Computed values

At the PBEsol level, the band of the antisymmetric C-H stretch of CH2 bonded to C and Zn (one mode per cell) at the reacting site after the step O-H* + ZnEt2 → O-ZnEt* + C2H6 on hydroxylated (-111) surface of monoclinic HfO2 with 2.3 terminal OH/nm² and 2.3 bridging OH/nm² (cell area 1.3 nm²) (remark: the product may have lower forms) shows a mean length of the bonds involved in the stretch of 1.104 Å.
According to r²SCAN, substitutional Ti on the Ta site in amorphous Cu50Ta50 (site-averaged) (remark: a learned potential made the glass) has an atoms-in-molecules (AIM) charge on Ti of 1.18 e, an atomic volume of Ti from Bader analysis of 10.9 Å³, a Ti magmom of 0.1 μB and a shortest Ti–X distance (X = any atom) of 2.50 Å.
According to LAK on r2SCAN geometries, an O atom (bonded to 1 In and 3 Zn; to 2 In and 2 Zn without the defect; 3.96 Å from the defect) at an O vacancy holding two H (charge 0; as two H on metals; the missing O was bonded to 2 In and 1 Ga; nearest metals Ga at 1.8 Å, In at 2.1 Å, Zn at 3.0 Å, In at 3.2 Å and Zn at 3.4 Å) in amorphous InGaZnO_x (In/Ga/Zn molar ratio 5/1/6) (remark: such values missed their lab check; a learned potential made the glass; includes a lasting rearrangement of the glass) has a ¹⁷O quadrupolar coupling constant C_Q of 1.49 MHz.
At the rev-vdW-DF2 level, AlH2(acac) on Mo(110) (acac: acetylacetonate) (remark: some starts fell apart, so it may be short-lived) shows a maximum C-O bond length within the adsorbate of 1.45 Å and a maximum Al-H bond length within the adsorbate of 1.81 Å.
At the transition-state theory on rev-vdW-DF2 with r2SCAN+rVV10's prefactor level, the silicon adatom on graphene (remark: the same calculation in r2SCAN+rVV10 missed its lab check on barriers; only a scale, as the barrier is under 3 kT) shows a hop frequency per pathway in the easiest direction at 25 °C of 4.9e+11 s⁻¹, a hop frequency per pathway in the easiest direction at 100 °C of 8e+11 s⁻¹, a hop frequency per pathway in the easiest direction at 250 °C of 1.4e+12 s⁻¹ and a hop frequency per pathway in the easiest direction at 400 °C of 1.9e+12 s⁻¹.
At the r2SCAN+rVV10 level, one HCl molecule in amorphous SiCN:H with a hydrogen content of 39 at.% (simulation cell Si36N22C28H54) (in one cell's bottleneck (nearest atom of the empty glass 0.97 Å from its center), at the TS, where the tightest contact is H···H at 1.86 Å) (remark: the glass is a bond-switching model; for the intact gas, which may also react with the glass; the gas reacts beyond the saddle; one of the path's saddles is unconfirmed, so the barrier may be too low; the top is approximate, as no saddle converged) shows a total Bader charge of the molecule of -0.02 e, a molecular bond length of 1.281 Å, a Δr_max of the host atoms of 1.78 Å and a strain energy of the glass network of 0.58 eV.
At the PBE0-D3(BJ)//ωB97X-D3(BJ) level, the gas-phase dissociative ionization e⁻ + Pd(allyl)H → Pd(allyl) + H⁺ + 2 e⁻ (remark: not checked against measurements) shows a thermodynamic threshold energy at 0 K of 16.30 eV.
At the r2SCAN+rVV10 level, a single Co adatom on suspended graphene containing a H-passivated divacancy, one H on each of its 4 edge atoms (most stable binding configuration) shows a magnitude of z relative to the sheet midplane of 0.33 Å, an atoms-in-molecules (AIM) charge on Co of 0.66 e, a shortest Co–H distance d_min of 1.60 Å and a shortest Co–C distance d_min of 1.97 Å.
According to ωB97M(2)//PBE0-D3(BJ), the gas-phase reaction GaCl2(NEtMe) → GaCl2(NHMe) + C2H4 (remark: not checked against measurements) has a ΔH‡ (298 K), one step of 309.1 kJ/mol.
At the ωB97X-D3(BJ) level, the gas-phase abstraction reaction of Zn(C2H5)2 with OH to give Zn(C2H4)(C2H5) and H2O shows a ΔS‡(298 K, 1 bar) relative to separated reactants on the doublet surface of -143.7 J/(mol K) and a ΔZPVE from the separated reactants to the doublet TS of -5.8 kJ/mol.
At the RPBE at r2SCAN's lattice level, a defect pair of a silicon-for-hafnium substitution and the hydrogen interstitial in HfZrO4 (hafnium zirconium oxide) in Pc, No. 7 (polar orthorhombic phase, Hf and Zr in alternate (001) planes, charge +1, C1 symmetry, local vibrational mode: the highest of 2, mainly a stretch of O-H) (remark: the structure may be metastable in r2SCAN) shows a harmonic frequency ω of 3330 1/cm.
According to r²SCAN, a defect pair of a carbon-for-oxygen substitution and a magnesium-for-zirconium substitution in m-ZrO2 (charge +2, at a 3-fold site of O, C1 symmetry, local vibrational mode: the 3rd highest of 3) (remark: its lab check passed, but had no case like this; may lie within the host's longitudinal optical band) has a ¹²C→¹³C isotope shift of the harmonic frequency for the defect's C atom of -7.0 1/cm.